Computed values

| formula | system | method | remark | solution energy of N taking up HF and NH₃ and giving off H₂O [eV per N] | vacuum-level offset relative to its undoped value (high-E_vac face minus low-E_vac face, labelled prior to doping) [eV] |
|---|---|---|---|---|---|
| a free-standing (001) film of 6 cation layers cut from monoclinic (P21/c) Hf0.5Zr0.5O2 | Hf and Zr in alternate planes, 2×1 cell, bare, doped with 1 N for O and 1 F for O per 53 Å² cell, dopants in the second cation layer at the face with the lower vacuum level before doping | PBEsol on r2SCAN+rVV10 geometries | not checked against measurements | 1.704 | 0.36 |